Calculated properties

[transition-state theory on r2SCAN+rVV10] hydroxylated monoclinic HfO2(-111), with 2.3 terminal OH and 2.3 bridging OH per nm², reaction MoCl5 → MoCl4* + Cl* at a full inhibitor layer of aniline (bound by aniline + OH* → C6H6N* + H2O; 4.6 per nm²), 1.31 nm² cell, gas at 10 Pa (remark: not checked against measurements; from a constrained structure, not a true saddle; the final products' energy is unknown; with estimated vibrations): log10(net TOF / s⁻¹) at 250 °C, without competing reactions = -53.1, log10(net TOF / s⁻¹) at 400 °C, without competing reactions = -41.4, log10(net TOF / s⁻¹) at 550 °C, without competing reactions = -34.0
[transition-state theory on rev-vdW-DF2//r2SCAN+rVV10] a-MoO3 surface (4.1 OH nm⁻²) representing the native oxide of molybdenum, reaction C4H9S* + H2O → BuSH + OH* at a full inhibitor layer of butanethiol (bound by BuSH + OH* → C4H9S* + H2O; 4.1 per nm²), 10 Pa gas pressure, 1.46 nm² cell (remark: r2SCAN+rVV10 missed its lab check on layers' densities and losses; an upper limit; from a constrained structure, not a true saddle; one patch of a glass that a learned potential made; the loss may only thin the layer; with estimated vibrations): log10(net TOF / s⁻¹) at 150 °C, without competing reactions = -8.9, log10(net TOF / s⁻¹) at 250 °C, without competing reactions = -6.6, log10(net TOF / s⁻¹) at 350 °C, without competing reactions = -5.0, log10(net TOF / s⁻¹) at 450 °C, without competing reactions = -3.8
[transition-state theory on ωB97M-V//r2SCAN+rVV10] amorphous SiO2 with 4.1 OH per nm², reaction Mo(MeCp)(CO)2(NO) → Mo(MeCp)(CO)(NO)* + CO (Mo(MeCp)(CO)2(NO) = dicarbonyl(methylcyclopentadienyl)(nitrosyl)molybdenum) at a full inhibitor layer of acetic acid (bound by AcOH + OH* → C2H3O2* + H2O; 3.4 per nm²), less one molecule per cell,, 1.45 nm² cell, gas at 10 Pa (remark: not checked against measurements; an unconfirmed saddle; one patch of a glass that a learned potential made; the slab has a lower form; with estimated vibrations): log10(net TOF / s⁻¹) at 150 °C, without competing reactions = -12.9, log10(net TOF / s⁻¹) at 250 °C, without competing reactions = -10.8, log10(net TOF / s⁻¹) at 350 °C, without competing reactions = -9.4
[transition-state theory on rev-vdW-DF2//r2SCAN+rVV10] bare W(110), reaction Y(MeCp)3 → C18H20Y* + H* (by C-H scission; Y(MeCp)3 = tris(methylcyclopentadienyl)yttrium) at a full inhibitor layer of (dimethylamino)trimethylsilane (bound by SiMe3(NMe2) → SiC5H14N* + ½ H2; 2.0 per nm²), 1.48 nm² cell, gas at 10 Pa (remark: not checked against measurements; assumes that the H is carried off; the inhibitors move aside, over an unknown barrier; with estimated vibrations): log10(net TOF / s⁻¹) at 150 °C, without competing reactions = -8.7, log10(net TOF / s⁻¹) at 250 °C, without competing reactions = -7.6, log10(net TOF / s⁻¹) at 350 °C, without competing reactions = -6.8
[transition-state theory on r2SCAN+rVV10] clean Ru(0001), reaction Ru(EtCp)2 → C14H17Ru* + H* (by C-H scission; Ru(EtCp)2 = bis(ethylcyclopentadienyl)ruthenium) at a full inhibitor layer of (tert-butyl)(dimethylamino)dimethylsilane (bound by SiMe2(tBu)(NMe2) → SiC8H20N* + ½ H2; 1.9 per nm²), less one molecule per cell,, 10 Pa gas pressure, 1.57 nm² cell (remark: not checked against measurements; an unconfirmed saddle; assumes that the H is carried off; the inhibitors move aside, over an unknown barrier; with estimated vibrations): log10(net TOF / s⁻¹) at 150 °C, without competing reactions = 4.2, log10(net TOF / s⁻¹) at 250 °C, without competing reactions = 4.1, log10(net TOF / s⁻¹) at 350 °C, without competing reactions = 4.1
[transition-state theory on optB88-vdW//r2SCAN+rVV10] bare TiN(100), reaction [C5H7O2]* + Ru(cymene)(chd) → [C5H7O2]Ru(cymene)* + chd (Ru(cymene)(chd) = (1,3-cyclohexadiene)(p-cymene)ruthenium) at a full inhibitor layer of acetylacetone (enol) (bound by Hacac → C5H7O2* + ½ H2; 3.4 per nm²), 1.78 nm² cell, gas at 10 Pa (remark: not checked against measurements; from a constrained structure, not a true saddle; its electronic state is in doubt; the final products' energy is unknown; with estimated vibrations): log10(net TOF / s⁻¹) at 150 °C, without competing reactions = -57.2, log10(net TOF / s⁻¹) at 250 °C, without competing reactions = -46.7, log10(net TOF / s⁻¹) at 350 °C, without competing reactions = -39.6
[transition-state theory on HSE06-D3(BJ)//r2SCAN+rVV10] H-passivated Si(100)-2×1 with each dimer atom bonded to one H, reaction Si-H* + MoOCl4 → Si-(MoOCl4·H)*, 10 Pa gas pressure, 1.18 nm² cell (remark: r2SCAN+rVV10 missed its lab check on sticking probabilities; a higher saddle may lie on the way; an electron probably moves on adsorption; its electronic state is in doubt; the product can fall back, so it assumes a further step that takes 1 s; with estimated vibrations): log10(net TOF / s⁻¹) at 150 °C, without competing reactions = -4.3, log10(net TOF / s⁻¹) at 250 °C, without competing reactions = -5.9, log10(net TOF / s⁻¹) at 350 °C, without competing reactions = -6.9, log10(net TOF / s⁻¹) at 450 °C, without competing reactions = -7.7
[transition-state theory on optB88-vdW//r2SCAN+rVV10] amorphous Al2O3 surface with an OH density of 7.2 nm⁻², reaction O-H* + Ru(C6H6)(chd) → O-Ru(C6H6)(chd·H)* (Ru(C6H6)(chd) = (benzene)(1,3-cyclohexadiene)ruthenium), 10 Pa gas pressure, 1.11 nm² cell (remark: r2SCAN+rVV10 missed its lab check on sticking probabilities; a lower path may exist; includes a surface proton's move; one patch of a glass that a learned potential made; other bonds change too; the product can fall back, so it assumes a further step that takes 1 s; the slab has a lower form): log10(net TOF / s⁻¹) at 150 °C, without competing reactions = -1.1, log10(net TOF / s⁻¹) at 250 °C, without competing reactions = -3.8, log10(net TOF / s⁻¹) at 350 °C, without competing reactions = -5.6, log10(net TOF / s⁻¹) at 450 °C, without competing reactions = -7.0
[transition-state theory on optB88-vdW//r2SCAN+rVV10] clean Mo(110), reaction Mo(CO)6 → Mo(CO)6* (between the inhibitors) at a full inhibitor layer of C6H6 (bound by C6H6 → C6H5* + ½ H2; 2.6 per nm²), 10 Pa gas pressure, 1.54 nm² cell (remark: not checked against measurements; from a constrained structure, not a true saddle; the inhibitors move aside, over an unknown barrier; the top is only an upper limit; the top may be a constrained point on the way into the layer; with estimated vibrations): log10(net TOF / s⁻¹) at 150 °C, without competing reactions = -3.2, log10(net TOF / s⁻¹) at 250 °C, without competing reactions = -3.2, log10(net TOF / s⁻¹) at 350 °C, without competing reactions = -3.2
[transition-state theory on r2SCAN+rVV10] wurtzite CoO(0001) with 5.7 bridging OH per nm² (a model of native cobalt oxide), reaction MoO2Cl2 → MoO2Cl* + Cl* at a full inhibitor layer of acetylacetone (enol) (bound by Hacac + OH* → C5H7O2* + H2O; 2.8 per nm²), 10 Pa gas pressure, 1.40 nm² cell (remark: not checked against measurements; a lower path may exist; from a constrained structure, not a true saddle; its electronic state is in doubt; the product can fall back, so it assumes a further step that takes 1 s; the top may be a constrained point on the way into the layer; with estimated vibrations): log10(net TOF / s⁻¹) at 400 °C, without competing reactions = -1.4, log10(net TOF / s⁻¹) at 550 °C, without competing reactions = -0.9
[transition-state theory on optB88-vdW//r2SCAN+rVV10] hydroxylated h-La2O3(0001) with 10.0 OH nm⁻², reaction [C4H9S]* + Ru(EtCp)2 → EtCp* + [C4H9S]Ru(EtCp) (Ru(EtCp)2 = bis(ethylcyclopentadienyl)ruthenium) at a full inhibitor layer of butanethiol (bound by BuSH + OH* → C4H9S* + H2O; 5.8 per nm²), less one molecule per cell,, 10 Pa gas pressure, 1.20 nm² cell (remark: not checked against measurements; from a constrained structure, not a true saddle; other bonds change too; the final products' energy is unknown; the slab has a lower form; the surface has many forms, and lower ones may exist; with estimated vibrations): log10(net TOF / s⁻¹) at 150 °C, without competing reactions = -65.8, log10(net TOF / s⁻¹) at 250 °C, without competing reactions = -53.5, log10(net TOF / s⁻¹) at 350 °C, without competing reactions = -45.2
[transition-state theory on optB88-vdW//r2SCAN+rVV10] clean Co(0001), reaction [C5H14NSi]* + CoCp(CO)2 → C5H5* + [C5H14NSi]Co(CO)2* (CoCp(CO)2 = dicarbonyl(cyclopentadienyl)cobalt) at a full inhibitor layer of (dimethylamino)trimethylsilane (bound by SiMe3(NMe2) → SiC5H14N* + ½ H2; 2.0 per nm²), 10 Pa gas pressure, 1.47 nm² cell (remark: not checked against measurements; from a constrained structure, not a true saddle; with estimated vibrations): log10(net TOF / s⁻¹) at 150 °C, without competing reactions = -21.7, log10(net TOF / s⁻¹) at 250 °C, without competing reactions = -15.1, log10(net TOF / s⁻¹) at 350 °C, without competing reactions = -11.7
[transition-state theory on r2SCAN+rVV10] clean Cu(111), reaction Ru(EtCp)2 → C14H17Ru* + H* (by C-H scission; Ru(EtCp)2 = bis(ethylcyclopentadienyl)ruthenium) at a full inhibitor layer of butyltrihydroxysilane (bound by Si(nBu)(OH)3 → SiC4H11O3* + ½ H2; 5.4 per nm²), 10 Pa gas pressure, 1.48 nm² cell (remark: not checked against measurements; a surface atom is drawn up, over an unknown barrier; from a constrained structure, not a true saddle; the final products' energy is unknown; the reference layer relaxed to a lower form; with estimated vibrations): log10(net TOF / s⁻¹) at 150 °C, without competing reactions = -41.2, log10(net TOF / s⁻¹) at 250 °C, without competing reactions = -33.4, log10(net TOF / s⁻¹) at 350 °C, without competing reactions = -28.1
[transition-state theory on optB88-vdW//r2SCAN+rVV10] (0001) surface of β-Si3N4 bearing 6.0 Si-H bonds and 6.0 NH groups per square nanometer, reaction N-H* + RuCp2 → N-Ru(C5H5)* + CpH (RuCp2 = bis(cyclopentadienyl)ruthenium), 10 Pa gas pressure, 1.50 nm² cell (remark: r2SCAN+rVV10 missed its lab check on sticking probabilities; other bonds change too; with estimated vibrations): log10(net TOF / s⁻¹) at 150 °C, without competing reactions = -26.4, log10(net TOF / s⁻¹) at 250 °C, without competing reactions = -21.4, log10(net TOF / s⁻¹) at 350 °C, without competing reactions = -17.9, log10(net TOF / s⁻¹) at 450 °C, without competing reactions = -15.4
[transition-state theory on rev-vdW-DF2//r2SCAN+rVV10] hydroxylated (0001) face of hexagonal wurtzite ZnO with OH in bridging positions at 5.6 groups per nm², reaction O-H* + MoF6 → O-MoF5* + HF (with that O pulled off the surface in the product's settled form), 10 Pa gas pressure, 1.08 nm² cell (remark: this method missed its lab check on sticking probabilities; includes a rearrangement of the surface; the polar slab has an unscreened field; the saddle may be that of another motion): log10(net TOF / s⁻¹) at 150 °C, without competing reactions = 3.9, log10(net TOF / s⁻¹) at 250 °C, without competing reactions = 4.2, log10(net TOF / s⁻¹) at 350 °C, without competing reactions = 4.2, log10(net TOF / s⁻¹) at 450 °C, without competing reactions = 4.1
[transition-state theory on rev-vdW-DF2//r2SCAN+rVV10] bare NiSi(010), in the setting Pnma, whose b is the shortest axis, reaction MoO2Cl2 → MoOCl2* + O* at a full inhibitor layer of aniline (bound by aniline → C6H6N* + H*; 2.7 per nm²), 1.13 nm² cell, gas at 10 Pa (remark: not checked against measurements; the product can fall back, so it assumes a further step that takes 1 s; the slab has a lower form; with estimated vibrations): log10(net TOF / s⁻¹) at 250 °C, without competing reactions = -7.1, log10(net TOF / s⁻¹) at 400 °C, without competing reactions = -5.5, log10(net TOF / s⁻¹) at 550 °C, without competing reactions = -4.6